Calculated properties

r2SCAN+rVV10 gives Ba3PdAs4 (space group No. 71) a bulk over shear modulus of 2.21, a longitudinal sound speed of 3.80 km/s, a transverse sound speed of 2.02 km/s, a mean sound speed of 2.25 km/s, a Debye temperature of 216 K and a minimum lattice thermal conductivity of 0.45 W/(m K).
r²SCAN gives MgZrZnAl (space group Pmmm) (remark: metallic, and in good metals electrons carry most of the heat) a bulk over shear modulus of 1.39, a longitudinal sound speed of 6.04 km/s, a transverse sound speed of 3.66 km/s, a mean sound speed of 4.05 km/s, a Debye temperature of 460 K and a minimum lattice thermal conductivity of 1.1 W/(m K).